DFT results

r2SCAN meta-GGA predicts that V2S3 (space group P21/m) has a hole mass (along b) of 1.2 m_e, a hole mass (at 25° from the normal to the bc plane) of 1.6 m_e and a hole mass (at 25° from c) of 4.9 m_e.